Computed values

rev-vdW-DF2 gives Ga2SeS in P-3m1, no. 164 a total magnetic moment per atom of 0.00 μB/atom.
r2SCAN+rVV10 gives Tm4GeSe3 in I4/mmm, no. 139 (remark: 4f moments left out) a total magnetic moment per atom of 0.00 μB/atom.
r2SCANh gives ZnAlPS in R3m, no. 160 a total magnetic moment per atom of 0.00 μB/atom.
r²SCAN predicts that Mg15SnNb32O96 in C2, no. 5 has a total magnetic moment per atom of 0.00 μB/atom.